compound  symmetry  system  theory  remark  result  measured
wurtzite MgTe  -  (11-20)-oriented surface, thickness t = 6.8 Å  HSE06  -  valence band maximum below the vacuum level 6.3 eV  -
molybdomenite (PbSeO3)  -  -  LDA  doubtful: it includes the strain energy of another functional's geometry  formation enthalpy -1.3 eV atom⁻¹  formation enthalpy = -127.3 kcal/mol (298 K)
MgZnSiO4  Imma, no. 74  -  SevenNet-0 (machine-learned potential)  -  incompressibility 180 GPa  -
In2GaAlAs4  P-42m, no. 111  neutral Ga self-interstitial, supercell size: 32 atoms, reference: pure elements  PET-OMat-S (machine-learned potential)  -  ΔE_f 1.9 eV  -
LuNi2B2C  I4/mmm  neutral B vacancy, 30-atom cell  PBE  -  near-Fermi-level density of states (DOS, window half-width ≈ 0.4 eV) 0.292 states/eV per atom  -
Sc6Al3InN10  Amm2, no. 38  -  PBE  -  formation enthalpy -1.3 eV atom⁻¹  -
cubic Laves phase HfZn2  -  -  r2SCAN  doubtful: the average over energy may be far from the value at the Fermi level itself, and can even change the other way  near-Fermi-level density of states (DOS, window half-width ≈ 0.4 eV) 0.851 states/eV per atom  -
IrO2  P42/mnm  neutral O interstitial, 24-atom cell  LAK  -  near-Fermi-level density of states (DOS, window half-width ≈ 0.4 eV) 0.456 states/eV per atom  -